DFT results

TaRe intermetallic in Pm-3m, partner: sapphire(0001) | r²SCAN | work of adhesion to sapphire(0001) by r2SCAN 2.90 J/m²